DFT results

Q: What does r²SCAN+rVV10 give for a short-circuited metal-ferroelectric-metal capacitor of P4mm KNbO3(001) with LaO-terminated LaNiO3(001) as the metal (17 cation planes thick, ending in NbO2, cubic perovskite LaNiO3 strained to fit the film, started as one domain, polarity named as it started, at the interface that the polarization points toward) (remark: not checked against measurements; the film split into two opposed domains, so its polarization and field are only means)?
A: The Nb(film)–O(electrode) contacts per unit interface area is 6.3 per nm², the shortest Nb(film)–O(electrode) distance is 1.99 Å, the mean interfacial bond length between film Nb and electrode O is 1.99 Å, the O(film)–La(electrode) contacts per unit interface area is 25.4 per nm², the shortest O(film)–La(electrode) distance is 2.87 Å and the mean interfacial bond length between film O and electrode La is 2.87 Å.